First-principles data

formula & case & functional & remark & E$_b$,n (classical, CC diagram, q = 0 before capture) [eV] \\
\hline
gallium nitride (GaN) & gallium vacancy next to an iron substitutional on gallium, net spin 2 μB at charge 0 and 3 μB at charge -1 & DD-r2SCAN & the spin is unsure; may be a broken-symmetry spin state; the carrier changes its orbital on the way; from an extrapolated curve; such barriers missed their lab check, and real ones can be far lower & 0.84 \\